First-principles data

Q: What does DFT-r2SCAN give for orthorhombic CrNbP in No. 62?
A: The per-atom electron population of the occupied Nb(4d) states is 4.4, the centroid of the occupied Nb 4d PDOS (E_F = 0) is -3.00 eV, the per-atom electron population of the occupied Cr(3d) states is 5.3, the centroid of the occupied Cr 3d PDOS (E_F = 0) is -2.11 eV, the per-atom electron population of the occupied P(3p) states is 3.6 and the centroid of the occupied P 3p PDOS (E_F = 0) is -5.22 eV.

Task: estimate the DFT-r2SCAN result for tetragonal Rh4CrMg3 in No. 123.
Answer: calculated band gap E_g 0.00 eV

Task: estimate the r2SCAN+rVV10 result for rhombohedral TaHPo2 in No. 160.
Answer: calculated smallest valence-to-conduction band separation at the same k-point 1.57 eV and calculated SOC-corrected band gap 0.71 eV

Task: estimate the r2SCAN+rVV10 result for C12H22CoN4O6 in P-1.
Answer: principal EFG component V_zz at the Co site 11.8 ×10²¹ V/m², quadrupole asymmetry parameter for cobalt 0.64, magnitude of C_Q(Co) 120 MHz and highest nuclear quadrupole resonance frequency of cobalt 24.6 MHz

Q: What does DFT-r2SCAN give for ScMn3Pt12 in P4/mmm?
A: The DOS at the Fermi level (SOC included) is 0.76 per eV per atom and the cohesive energy with SOC is 5.35 eV atom⁻¹.

Task: estimate the DFT-r2SCAN result for orthorhombic Al4ZnSr3O10 in No. 29.
Answer: heat of formation -3.11 eV atom⁻¹

Task: estimate the r2SCAN+U result for RbFe(SeO3)(SeO4) in R-3m.
Answer: mean Bader charge on rubidium atoms 0.91 e, mean Bader charge on iron atoms 2.02 e, mean Bader charge on selenium atoms 2.55 e and mean Bader charge on oxygen atoms -1.15 e

Q: What does r2SCAN + SOC give for τ-zirconium hydrogen phosphate?
A: The magnitude of the valence-band spin splitting is 0.00 meV and the conduction-electron spin splitting is 0.00 meV.

Q: What does DFT-r2SCAN give for Sr2Ir3 in Cmce?
A: The worst-axis resistivity scaling figure of merit ρ_0 × λ is 309 ×10⁻¹⁶ Ω m².

Q: What does DFT-r2SCAN give for Sc2Co2Si in C2/c (remark: metallic, and in good metals electrons carry most of the heat)?
A: The bulk/shear modulus ratio is 2.38, the speed of sound (longitudinal) is 6.12 km/s, the transverse acoustic velocity is 3.18 km/s, the Debye-averaged speed of sound is 3.56 km/s, the characteristic Debye temperature Θ is 428 K and the minimum lattice thermal conductivity is 1.1 W/(m·K).

Q: What does DFT-r2SCAN give for monoclinic RaBOF3 in No. 14?
A: The cell volume per atom is 13.8 Å³ per atom.

Q: What does DFT-r2SCAN give for orthorhombic Tc4CeP2 in No. 65?
A: The principal EFG component V_zz at the P site is 6.32 ×10²¹ V/m² and the quadrupole asymmetry parameter for phosphorus is 0.17.

Task: estimate the DFT-r2SCAN result for orthorhombic Rh3Mn2V in No. 47.
Answer: partial DOS of V 3d states at E_F per eV and V atom 0.82, partial DOS of Mn 3d states at E_F per eV and Mn atom 0.28 and partial DOS of Rh 4d states at E_F per eV and Rh atom 0.48

Q: What does DFT-r2SCAN give for CaRu2Zn2C in P4/mmm?
A: The partial DOS of Ca 3d states at E_F per eV and Ca atom is 0.26, the partial DOS of Ru 4d states at E_F per eV and Ru atom is 0.87, the partial DOS of Zn 3d states at E_F per eV and Zn atom is 0.013 and the partial DOS of C 2p states at E_F per eV and C atom is 0.13.

Task: estimate the DFT-HSE06 result for Ge4Se9 in Pca21.
Answer: calculated smallest valence-to-conduction band separation at the same k-point 2.28 eV and calculated SOC-corrected band gap 2.25 eV

Task: estimate the DFT-r2SCAN result for tetragonal NdLaS2F2 in No. 99.
Answer: cell volume per atom 18.6 Å³ per atom